Simulation summary

Q: What does GGA-PBEsol give for La2FeCoO6 in R-3 (uniaxial strain ε = -1.5% along [0001])?
A: The maximum spin magnetic moment on a single atom is 3.351 Bohr magnetons, the E(ε) − E(0) is 1.847 meV per atom and the uniaxial stress σ (positive in tension) is -3.543 GPa.

Q: What does DFT-LDA give for Tl2NiCl5 in I4mm?
A: The maximum spin magnetic moment on a single atom is 0.589 Bohr magnetons and the harmonic average of the effective mass of holes over crystal directions is 2.471 m_0.

Task: estimate the mBEEF result for HfVO4 in C2/m.
Answer: maximum spin magnetic moment on a single atom 1.066 Bohr magnetons

Task: estimate the HSE result for Nd2CoO4 in I4/mmm.
Answer: maximum spin magnetic moment on a single atom 2.888 Bohr magnetons

Q: What does LC-ωPBE give for langasite Ba3Fe3Si2TaO14 (uud state)?
A: The maximum spin magnetic moment on a single atom is 4.158 Bohr magnetons and the energy relative to the FM-initialized state is -18.36 meV per Fe atom.

Task: estimate the LDA+U result for CuTaVO6 in P-1 (ordered P-1 structure with 67% unlike-atom pairs) (remark: not the ground state).
Answer: maximum spin magnetic moment on a single atom 0.689 Bohr magnetons

Task: estimate the GGA-PBEsol result for NaLi2CrF6 in R-3.
Answer: maximum spin magnetic moment on a single atom 2.798 Bohr magnetons

Q: What does LDA+U give for FeNiMn2O6 in R3 (in the unit cell of FeNiTi2O6)?
A: The maximum spin magnetic moment on a single atom is 3.595 Bohr magnetons.

Task: estimate the optB88-vdW+U result for Ca2MnO3 in Immm (+3.6% uniaxial strain along [010]).
Answer: maximum spin magnetic moment on a single atom 4.603 Bohr magnetons

Task: estimate the vdW-DF-cx+U result for AsNi2GaO6 in R3.
Answer: maximum spin magnetic moment on a single atom 1.775 Bohr magnetons

Q: What does GGA-PBEsol give for Ta2VO6 in P42/mnm (+1% biaxial strain in the (100) plane) (remark: not the ground state)?
A: The maximum spin magnetic moment on a single atom is 2.209 Bohr magnetons, the E(ε) − E(0) is 1.530 meV per atom and the mean biaxial stress (tension positive) is 2.213 GPa.

Task: estimate the GGA-PBEsol result for Rb2FeF5 in P4/mmm (uniaxial strain ε = +3% along [001]) (remark: doubtful: the result may have an error that comes from the set-up or the analysis).
Answer: maximum spin magnetic moment on a single atom 3.819 Bohr magnetons
When unstrained Rb2FeF5 (Pnma) is measured, the ordered moment is 3.4 μB (for Fe, extrapolated to low temperature, non-collinear, neutron diffraction).

Task: estimate the mBEEF result for CuMoO4-III in P-1 (+2% biaxial strain in the (001) plane).
Answer: maximum spin magnetic moment on a single atom 0.692 Bohr magnetons

Q: What does HSE give for Na6CrS4 in P63mc?
A: The maximum spin magnetic moment on a single atom is 3.536 Bohr magnetons.

Q: What does DFT-LDA give for Ba2TbSbO6 in Fm-3m?
A: The maximum spin magnetic moment on a single atom is 5.868 Bohr magnetons.

Task: estimate the HSE result for Ba3Co2O6 in I4/mmm.
Answer: maximum spin magnetic moment on a single atom 2.848 Bohr magnetons

Task: estimate the HSE result for Ca2RuAuO6 in R3.
Answer: maximum spin magnetic moment on a single atom 1.426 Bohr magnetons

Q: What does r²SCAN give for europium hydride chloride in P4/nmm?
A: The maximum spin magnetic moment on a single atom is 6.803 Bohr magnetons.

Q: What does HSE give for AgNiI4 in C2 (applied [010]–[100] shear of +4.5%)?
A: The maximum spin magnetic moment on a single atom is 1.521 Bohr magnetons.

Task: estimate the GGA-PBEsol result for CaCrF5 in Immm (remark: doubtful: it relaxed to a cell whose proportions differ from the given one's by over 8%).
Answer: maximum spin magnetic moment on a single atom 2.304 Bohr magnetons

Q: What does HSE give for Mn2Cl2BrI in R3m (uniaxial strain ε = +0.5% along [0001])?
A: The maximum spin magnetic moment on a single atom is 4.582 Bohr magnetons.

Q: What does r²SCAN give for ZnIrF6 in R-3?
A: The maximum spin magnetic moment on a single atom is 0.755 Bohr magnetons.

Task: estimate the LDA+U result for BaNiO2 in P3121 (spins 120° order).
Answer: maximum spin magnetic moment on a single atom 1.528 Bohr magnetons and magnetic energy difference E − E(FM start) 14.77 meV per Ni atom

Q: What does WC give for CrRuP in Pnma?
A: The maximum spin magnetic moment on a single atom is 2.715 Bohr magnetons.

Q: What does GGA-PBEsol give for CaReF6 in R-3 (-2.4% uniaxial strain along [0001], other dimensions held)?
A: The maximum spin magnetic moment on a single atom is 2.349 Bohr magnetons, the median ħω of optical transitions is 10.77 eV, the E(ε) − E(0) is 1.659 meV per atom and the uniaxial stress σ (positive in tension) is -0.648 GPa.

Task: estimate the r²SCAN result for NaCuMnSe2 in Cm.
Answer: maximum spin magnetic moment on a single atom 4.250 Bohr magnetons

Q: What does N12 give for Mn2CoAl in F-43m (remark: doubtful)?
A: The maximum spin magnetic moment on a single atom is 2.124 Bohr magnetons.

Q: What does LDA+U give for double perovskite barium nickel tungstate?
A: The maximum spin magnetic moment on a single atom is 1.784 Bohr magnetons.
In experiments on it, the ordered moment is 2.3 μB (perovskite, for Ni, neutron diffraction).

Task: estimate the WC result for K2NiPbO4 in P2/m (FM spin arrangement).
Answer: maximum spin magnetic moment on a single atom 1.542 Bohr magnetons

Q: What does rSCAN give for HfCrRuAl in F-43m (+1.6% biaxial strain in the (111) plane)?
A: The maximum spin magnetic moment on a single atom is 3.289 Bohr magnetons.

Task: estimate the PBE+U result for BaFeNO5 in Cm.
Answer: maximum spin magnetic moment on a single atom 4.250 Bohr magnetons

Task: estimate the OFR2 result for cesium hexafluororhenate(IV) in P-3m1 (biaxially strained by -1.5% in the (0001) plane).
Answer: maximum spin magnetic moment on a single atom 2.504 Bohr magnetons